r2SCAN predicts that Hg₂ILiO₆ in R3̄ has a minimum I–O interatomic distance of 1.89 Å, a minimum Li–O interatomic distance of 2.18 Å and a minimum Hg–O interatomic distance of 2.23 Å.
r2SCAN gives CoNNi₂Pd in P4/mmm a minimum Co–N interatomic distance of 1.87 Å, a minimum Ni–N interatomic distance of 1.90 Å and a minimum Ni–Pd interatomic distance of 2.66 Å.
r2SCAN predicts that Ca₄GeZn₃ in R3̄m has a minimum Ca–Zn interatomic distance of 3.07 Å and a minimum Ca–Ge interatomic distance of 3.10 Å.
r2SCAN predicts that YMg11Ni in C2/m has a minimum Mg–Ni interatomic distance of 2.76 Å, a Mg–Mg nearest-neighbor distance of 2.83 Å and a minimum Y–Mg interatomic distance of 3.48 Å.
r²SCAN+rVV10 gives Br₂ClNaPb in Cmcm a minimum Na–Cl interatomic distance of 2.70 Å, a minimum Pb–Cl interatomic distance of 2.88 Å and a minimum Na–Br interatomic distance of 2.94 Å.
r²SCAN+U gives FeIrO₆Y in P3̄1c a minimum Ir–O interatomic distance of 1.94 Å, a minimum Fe–O interatomic distance of 2.05 Å and a minimum Y–O interatomic distance of 2.23 Å.
r²SCAN+rVV10 gives BaBiP in Cmcm a P–P nearest-neighbor distance of 2.37 Å, a Bi–Bi nearest-neighbor distance of 3.13 Å and a minimum Ba–P interatomic distance of 3.31 Å.
r²SCAN+rVV10 predicts that LuMnRbS₃ in Cmcm has a minimum Mn–S interatomic distance of 2.34 Å, a minimum Lu–S interatomic distance of 2.69 Å and a minimum Rb–S interatomic distance of 3.33 Å.
r2SCAN gives Ga₂Pd₃Sr₃ in Pnma a minimum Pd–Ga interatomic distance of 2.51 Å and a minimum Sr–Pd interatomic distance of 3.02 Å.
r²SCAN+rVV10 predicts that Mg3Ge2O5(OH)4 in P31m has a minimum O–H interatomic distance of 0.96 Å, a minimum Ge–O interatomic distance of 1.71 Å and a minimum Mg–O interatomic distance of 2.03 Å.
r2SCAN gives Al₂CrPd in P4/mmm a minimum Cr–Al interatomic distance of 2.65 Å and a minimum Pd–Al interatomic distance of 2.65 Å.
r²SCAN+U+rVV10 gives Cl₅FeMnRb in C2/c a minimum Fe–Cl interatomic distance of 2.32 Å, a minimum Mn–Cl interatomic distance of 2.43 Å and a minimum Rb–Cl interatomic distance of 3.18 Å.
r2SCAN predicts that Cu₃O₄Sr in Pm3̄n has a minimum Cu–O interatomic distance of 2.00 Å and a minimum Sr–O interatomic distance of 2.45 Å.
r2SCAN predicts that C₇W₂Y₅ in Cmmm has a C–C nearest-neighbor distance of 1.35 Å, a minimum W–C interatomic distance of 2.09 Å and a minimum Y–C interatomic distance of 2.40 Å.
r2SCAN predicts that F₂O₂PRb in Pnma has a minimum P–O interatomic distance of 1.48 Å, a minimum P–F interatomic distance of 1.58 Å and a minimum Rb–O interatomic distance of 2.89 Å.
r2SCAN predicts that GaRhSrZn in R3m has a minimum Rh–Ga interatomic distance of 2.51 Å, a minimum Rh–Zn interatomic distance of 2.61 Å and a minimum Sr–Rh interatomic distance of 3.08 Å.
r²SCAN+rVV10 gives C13H13NOS in Pc a minimum H–O interatomic distance of 1.00 Å, a minimum H–N interatomic distance of 1.02 Å, a minimum C–H interatomic distance of 1.08 Å, a minimum C–O interatomic distance of 1.37 Å, a C–C nearest-neighbor distance of 1.39 Å and a minimum C–S interatomic distance of 1.77 Å.
r2SCAN predicts that In6Sn5 in C2/m has a minimum In–Sn interatomic distance of 3.03 Å and a Sn–Sn nearest-neighbor distance of 3.16 Å.
r2SCAN gives O₆Ra₃Sn₂Sr in P3̄m1 a minimum Sn–O interatomic distance of 2.03 Å, a minimum Sr–O interatomic distance of 2.43 Å and a minimum Ra–O interatomic distance of 2.93 Å.
r2SCAN gives InO₃Pr in Pnma a minimum In–O interatomic distance of 2.16 Å and a minimum Pr–O interatomic distance of 2.36 Å.
r2SCAN predicts that AcO₆Sr₂Ta in P2₁/c has a minimum Ta–O interatomic distance of 1.99 Å, a minimum Ac–O interatomic distance of 2.44 Å and a minimum Sr–O interatomic distance of 2.49 Å.
r2SCAN predicts that KPuO3Cl in P21/m has a minimum Pu–O interatomic distance of 1.78 Å, a minimum K–O interatomic distance of 2.78 Å and a minimum Cl–O interatomic distance of 2.95 Å.
r2SCAN predicts that CuO₆Pd₂Pt in Cmmm has a minimum Pt–O interatomic distance of 1.94 Å, a minimum Pd–O interatomic distance of 1.99 Å and a minimum Cu–O interatomic distance of 2.10 Å.
r²SCAN+rVV10 predicts that AlPS₄ in P1̄ has a minimum P–S interatomic distance of 2.01 Å and a minimum Al–S interatomic distance of 2.39 Å.
r2SCAN predicts that Fe₂Hf₃Ru in P4/mmm has a minimum Hf–Fe interatomic distance of 2.72 Å and a minimum Hf–Ru interatomic distance of 2.78 Å.
r²SCAN+rVV10 predicts that Pb2TeS in R-3m has a minimum Pb–S interatomic distance of 3.00 Å and a minimum Pb–Te interatomic distance of 3.22 Å.
r2SCAN gives AgBaRhSn₂ in I4̄m2 a minimum Ag–Sn interatomic distance of 2.70 Å, a minimum Rh–Sn interatomic distance of 2.70 Å and a minimum Ba–Rh interatomic distance of 3.69 Å.
r2SCAN predicts that ordered FeCoNiGa₀.₅Al₀.₅ in P4̄m2 has a minimum Co–Ga interatomic distance of 2.48 Å, a minimum Fe–Co interatomic distance of 2.48 Å, a minimum Fe–Ni interatomic distance of 2.48 Å and a minimum Ni–Al interatomic distance of 2.48 Å.
r2SCAN gives Hf₆SiZn₂₃ in Fm3̄m a Zn–Zn nearest-neighbor distance of 2.49 Å and a minimum Hf–Si interatomic distance of 2.56 Å.
r2SCAN predicts that Sc2ZnAl3 in Pmm2 has a minimum Zn–Al interatomic distance of 2.51 Å, an Al–Al nearest-neighbor distance of 2.57 Å, a minimum Sc–Al interatomic distance of 2.98 Å and a minimum Sc–Zn interatomic distance of 3.00 Å.
r2SCAN gives NPtSc₃ in Pm3̄m a minimum Sc–N interatomic distance of 2.17 Å and a minimum Sc–Pt interatomic distance of 3.07 Å.
r2SCAN gives BiN₄U₃ in P4/mmm a minimum U–N interatomic distance of 2.19 Å and a minimum Bi–U interatomic distance of 3.48 Å.